DFT results

Cu6S4Tl (No. 139) by r²SCAN -> density 6.46 g/cm^3, E_compound − E_competing phases 23 meV per atom, crystal binding energy relative to isolated atoms 3.65 eV atom⁻¹, DOS(EF) 0.40 per eV per atom
Co5Cr(100) surface (No. 38) by r²SCAN -> r²SCAN ΔE_ads(H) -0.94 eV, r²SCAN ΔE_ads(S) -2.34 eV, r2SCAN adsorption energy of H relative to that of S 1.40 eV
hcp nickel (No. 194), interstitial oxygen (O(i)) by r²SCAN -> Eb of one added O atom 0.27 eV, ΔV_rel(O_i) 10.0 Å^3, O-induced change in net cell magnetic moment (one atom added) 0.63 Bohr magnetons
ZrSe2S (P21/m) by HSE06+D3 -> magnetization M 0.00 μ_B/atom
Al9HfTb2(110) surface (No. 123) by r²SCAN -> workfunction 3.79 eV
As3Ba3OTa (No. 62) by r²SCAN+rVV10 -> bulk modulus K 42 GPa
Cu12Nb3AsTe16 (I-43m) by HSEsol -> magnetization M 0.00 μ_B/atom
Be12Ta (No. 139) by r²SCAN -> density 4.29 g/cm^3, E_compound − E_competing phases -8 meV per atom, crystal binding energy relative to isolated atoms 4.27 eV atom⁻¹, DOS(EF) 0.19 per eV per atom; vs measured: density = 4.18 g/cm³ (tetragonal, theoretical density)
AlCZr2 MAX phase(10-10) surface by r²SCAN -> surface energy σ 1.71 J/m²
CaGaGe(10-14) surface (No. 194) by r²SCAN -> surface energy σ 0.68 J/m²
Na2Si2O5 (Pna21) by r²SCAN -> magnetization M 0.00 μ_B/atom
CuAl2-type iron digermanide by r²SCAN -> density 7.77 g/cm^3, E_compound − E_competing phases 130 meV per atom, crystal binding energy relative to isolated atoms 4.05 eV atom⁻¹, DOS(EF) 0.15 per eV per atom; vs measured: density = 7.7 g/cm³ (tetragonal)
Al2LaPt3(10-11) surface (No. 191) by r²SCAN -> surface energy σ 1.52 J/m²
ordered GaAs0.25P0.75 (No. 215) by r²SCAN -> E_form -0.50 eV atom⁻¹
CdSnGeAsP (P1), (101) surface, another cut by r²SCAN+rVV10 (remark: may be polar) -> surface energy σ 0.86 J/m²
CdGa2O6Sn (No. 146) by r²SCAN (on a learned potential's structures, which DFT didn't relax again where its forces were small, with any size correction from that potential's own relaxations) -> Em (O vacancy, 3D) 1.07 eV